First-principles data

Formula & Symmetry & Case & Method & Remark & Energy of formation [eV] \\
\hline
SnGe2Si3N8 & C2 & neutral Si-on-Ge antisite, 28-atom cell, from the pure elements & LAK & doubtful: it includes the strain energy of another functional's geometry & -2.42 \\
chalcopyrite MgSiAs$_2$ & I-42d, No. 122 & neutral antisite Si on the Mg sublattice, 32-atom simulation cell, with respect to the elemental phases & DFT (PBEsol) & - & 2.47 \\
L11 PtPd & - & neutral antisite Pd on the Pt sublattice, 32-atom supercell, Pd-rich conditions & PET-OMat-S (machine-learned potential) & - & -0.05 \\
MgCdHgSe$_3$ & P3m1, No. 156 & neutral antisite Hg on the Mg sublattice, 24-atom simulation cell, with respect to the elemental phases & r2SCAN meta-GGA & - & 2.48 \\
HfZrCrN$_3$ & P3m1, No. 156 & neutral antisite Cr on the Zr sublattice, 36-atom simulation cell, with respect to the elemental phases & SevenNet-0 (machine-learned potential) & - & 2.30 \\
Ti$_2$Ge$_2$SeS & P4mm, No. 99 & neutral interstitial H, 24-atom simulation cell, with respect to the elemental phases & DFT (PBE) & doubtful: it includes the strain energy of another functional's geometry & 1.46 \\
Ge5Si7 & Cm & neutral Ge vacancy (site 2 of 5), 36-atom cell, Ge-rich & SevenNet-l3i5 (machine-learned potential) & - & 2.56 \\
CuPt-ordered In$_{0.5}$Ga$_{0.5}$As & - & neutral In interstitial, 28-atom simulation cell, with respect to the elemental phases & DFT (PBE) & doubtful: it includes the strain energy of another functional's geometry & 3.33 \\
Sn3SeTe2 & P-3m1 & neutral Te interstitial, 24-atom cell, from the pure elements & PET-MAD-S 1.6 (machine-learned potential) & - & 2.25 \\
In3GaTe2Se2 & P3m1 & neutral Se vacancy (next to 3 In), 32-atom cell, from the pure elements & PBE+D3(BJ) & - & 2.43 \\
NaCuAs & P6$_3$/mmc, No. 194 & neutral As vacancy, 24-atom simulation cell, with respect to the elemental phases & SevenNet-0 (machine-learned potential) & doubtful: the cell, or its vacuum, may be too small for this result & 1.41 \\
cubic perovskite CsCdF3 & Pm-3m & neutral Cu interstitial, 40-atom cell, from the pure elements & DFT (PBEsol) & doubtful: it includes the strain energy of another functional's geometry & 4.21 \\
W3MoSSe7 & P3m1 & neutral Mo interstitial, 36-atom cell, from the pure elements & rev-vdW-DF2 & - & 3.67 \\
SiO$_2$ & P2$_1$3, No. 198 & neutral O vacancy (site 2 of 2), 24-atom supercell, Si-rich conditions & DFT (PBE) & - & 1.02 \\
Y3Hf3CoHg2 & Amm2 & neutral Co-on-Hg antisite, 27-atom cell, from the pure elements & r2SCAN meta-GGA & doubtful: it includes the strain energy of another functional's geometry & 0.78 \\
Ga2AlP3 & P3m1 & neutral Al vacancy, 24-atom cell, from the pure elements & DFT (PBE) & - & 4.64 \\
Hf$_2$GeSiO$_8$ & I-4, No. 82 & neutral Hf vacancy (site 2 of 2), 24-atom simulation cell, with respect to the elemental phases & r2SCAN meta-GGA & doubtful: it includes the strain energy of another functional's geometry & 19.50 \\
Pb4SnSe5 & C2/m & neutral Pb vacancy (site 2 of 2), 30-atom cell, from the pure elements & SevenNet-0 (machine-learned potential) & - & 1.13 \\
ordered Sc$_{0.5}$In$_{0.5}$N & P3m1, No. 156 & neutral N vacancy (next to 3 In and 1 Sc), (0001) biaxial strain ε = -2%, 36-atom cell, relative to the pure elements & MACE-MPA-0 (machine-learned potential) & - & 1.03 \\
ordered W$_{0.75}$Mo$_{0.25}$Te$_2$ & Pm, No. 6 & neutral Te vacancy (site 1 of 8), 24-atom simulation cell, with respect to the elemental phases & MACE-MPA-0 (machine-learned potential) & doubtful: it includes the strain energy of another functional's geometry & 1.71 \\
InGaZnO$_4$ & R3m, No. 160 & neutral antisite Ga on the In sublattice, 28-atom simulation cell, with respect to the elemental phases & DFT (PBEsol) & - & -0.27 \\
spinel Zn2SnO4 & Fd-3m & neutral Zn-on-Sn antisite, 28-atom cell, from the pure elements & TPSS & doubtful: it includes the strain energy of another functional's geometry & 3.13 \\
Be$_5$ZnO$_6$ & Cm, No. 8 & neutral Be vacancy (site 5 of 5), 36-atom simulation cell, with respect to the elemental phases & r2SCAN meta-GGA & - & 8.76 \\
ordered Ge$_{0.5}$Si$_{0.5}$O$_2$ & Cmmm, No. 65 & neutral Ge vacancy, 24-atom simulation cell, with respect to the elemental phases & MACE-MPA-0 (machine-learned potential) & - & 10.10 \\
SrCo$_2$As$_2$ & I4/mmm, No. 139 & neutral Co vacancy, 25-atom simulation cell, with respect to the elemental phases & r2SCAN meta-GGA & doubtful: it includes the strain energy of another functional's geometry & 0.36 \\
Mg$_3$Al$_2$N$_4$ & C2/c, No. 15 & neutral antisite Al on the Mg sublattice (6-fold site), 36-atom simulation cell, with respect to the elemental phases & vdW-DF-C09 & doubtful: it includes the strain energy of another functional's geometry & 2.15 \\
IrPt$_2$PdSi$_4$ & Pm, No. 6 & neutral Pd vacancy, biaxially strained by +2% in the (001) plane (ordered-cell indices), supercell of 32 atoms, chemical potentials of the pure elements & rVV10 & doubtful: it includes the strain energy of another functional's geometry & 1.82 \\
BiSb3SeTe5 & Cm & neutral Se-on-Te antisite (site 2 of 5), 30-atom cell, from the pure elements & DFT-LDA & doubtful: it includes the strain energy of another functional's geometry & -0.15 \\
SiGe$_2$N$_4$ & P2$_1$/m, No. 11 & neutral Ge vacancy (site 2 of 2), 28-atom simulation cell, with respect to the elemental phases & DFT (PBEsol) & - & 9.58 \\
Sc2Zn2InGaO8 & Cm & neutral Sc vacancy (site 1 of 2), 28-atom cell, from the pure elements & PET-OMat-S+D3(BJ) (machine-learned potential) & - & 12.01 \\
ordered W$_{0.25}$Mo$_{0.75}$N & P-6m2, No. 187 & neutral N vacancy (next to 6 Mo), 32-atom simulation cell, with respect to the elemental phases & vdW-DF & doubtful: it includes the strain energy of another functional's geometry & 1.40 \\
ordered Ge$_{0.75}$Si$_{0.25}$ & P-1, No. 2 & neutral Ge vacancy (site 6 of 6), 32-atom supercell, Ge-rich conditions & MACE-MPA-0 (machine-learned potential) & - & 2.15 \\